Crystal & Symmetry & Method & ΔHf [eV per atom] \\
\hline
Sr4Ca2SnGeSe8 & C2/m & PET-OMat-S (machine-learned potential) & -1.58 \\